First-principles data

With HSE06, we obtain for MnBeTe2 in No. 122 a magnetic moment of 0.0 μB per atom.
Calculations on Fe5Co2Ni in R3m (+1.2% biaxial strain in the (0001) plane) with r2SCAN yield a strain normal to the (0001) plane of -0.631 %.
With r2SCAN, we obtain for RuGe2 in No. 12 a lattice constant a of 9.002 Å, a lattice constant b of 3.091 Å, a lattice constant c of 7.682 Å, a density of 8.754 g/cm³, a mean distance to the nearest neighbour of 2.490 Å and a β of the conventional cell of 119.0 °.
Calculations on PtHfS3Te in No. 156 (uniaxial [0001] strain of +4.5%) with TPSS (remark: doubtful) yield a hole mass (harmonic mean over directions) of 3.317 m_e.
Calculations on a freestanding sheet of CoFePI (isotropic in-plane strain of +2%) with PBEsol yield a calculated band gap of 0.0 eV.
Calculations on InAu2Mn in No. 47 with PBEsol yield a magnetic moment of 0.0 μB per atom.
Calculations on chalcopyrite CdSiAs2 (at 4 GPa) with HSE06 yield a lattice constant a of 5.824 Å, a lattice constant c of 10.72 Å, a density of 5.303 g/cm³, a mean distance to the nearest neighbour of 2.394 Å, a shortest distance from As to its first shell of neighbours of 2.325 Å and a longest distance from As to its first shell of neighbours of 2.603 Å. When CdSiAs2 (chalcopyrite, I-42d) at ambient pressure is measured, a = 5.884, c = 10.882 Å (298 K) and the density is 5.12 g/cm³ (X-ray density, X-ray diffraction).
Calculations on Pb7Lu3 in No. 65 with r2SCAN (remark: doubtful) yield a density of states within about 0.2 eV of the Fermi level of 0.441 states/eV per atom.
Calculations on Ag4Pt4ScY3 in No. 8 (uniaxial [100] strain of +2.4%) with r2SCAN yield a longest distance from Y to its first shell of neighbours of 3.274 Å and a mean transverse strain of -0.983 %.
Calculations on AlCo6 in No. 148 with r2SCAN yield a magnetic moment of 1.6 μB per atom.
Calculations on Hf4Se in No. 221 with MACE-MPA-0 (machine-learned potential) yield a formation energy of 0.0 eV per atom.
With optPBE-vdW, we obtain for ordered Cd0.2Hg0.8Se0.2Te0.8 in No. 44 (under biaxial strain of -3% in the (001) plane, other dimensions fixed) a calculated band gap of 0.0 eV.
Calculations on GaYN2 in No. 166 with LDA yield a formation energy of -1.4 eV per atom.
With r2SCAN, we obtain for ZnBaO2 in No. 129 a calculated smallest direct gap of 3.244 eV.
Calculations on Zn4Sc3Si4 in No. 71 (uniaxial [010] strain of -2.4%) with PBEsol yield a volume of 16 Å³ per atom.
Calculations on C2H7ClN4O4S in No. 2 with r2SCAN+D3(BJ) yield a formation energy of -0.3 eV per atom.
With PBE+U, we obtain for MnCu2O2F in No. 2 a formation energy of -1.3 eV per atom.
Calculations on GaPdCr6 in No. 200 with r2SCAN yield a formation energy of 0.3 eV per atom.
Calculations on CoRuMoNb in No. 216 (uniaxial [111] strain of +1.2%) with MN15-L yield a calculated band gap of 0.0 eV.
With B3LYP, we obtain for VCsN2 in No. 227 a Poisson's ratio (Hill average) of 0.306, a longitudinal speed of sound in a polycrystal of 6.118 km/s, a transverse speed of sound in a polycrystal of 3.235 km/s and an elastic Debye temperature of 408.1 K.
With PET-OMat-S (machine-learned potential), we obtain for TaRh in P4/nmm a bulk modulus of 206 GPa.
With PBEsol+D3(BJ), we obtain for SiO2 in No. 12 a hole mass (harmonic mean over directions) of 1.793 m_e.
With GFN1-xTB (tight binding), we obtain for IrNi2Si4 in R-3m a volume of 15 Å³ per atom.
With PBEsol, we obtain for Ni4PdPt2 in No. 12 (AFM stacking of FM (010) layers) a calculated band gap of 0.0 eV.
With PET-MAD-S 1.6 (machine-learned potential), we obtain for HgMg2S2Te in No. 8 (remark: without LO-TO splitting) a highest zone-center phonon of 352 cm⁻¹.
With PBEsol, we obtain for Sn3AuRh4 in No. 123 a volume of 16 Å³ per atom.
With r2SCAN, we obtain for W3Ta2N5 in No. 38 a formation energy of -0.6 eV per atom.
Calculations on Al2BAs3 in No. 44 (shear strain of +1.5% between the [001] and [100] directions) with PBEsol (remark: without LO-TO splitting) yield a highest zone-center phonon of 598 cm⁻¹.
Calculations on Zr3Mg5 in No. 139 with MACE-MPA-0 (machine-learned potential) yield a bulk modulus of 65 GPa.
With LDA, we obtain for Sn4Ti6Zr in No. 166 (biaxial ε∥ = +2%, (0001) plane) a density of states within about 0.4 eV of the Fermi level of 1.125 states/eV per atom.
Calculations on ZnAlSbSe in R3m with PBEsol yield a shear modulus (Hill average) of 27.23 GPa, a Young's modulus (Hill average) of 70.06 GPa, an elastic constant C11 of 93.76 GPa, an elastic constant C12 of 35.15 GPa, an elastic constant C13 of 31.93 GPa and an elastic constant C33 of 107.3 GPa.
Calculations on ZnCuLaGe2 in No. 119 (in the SrCuZnGe2 lattice) with BEEF-vdW yield a density of states within about 0.2 eV of the Fermi level of 0.498 states/eV per atom.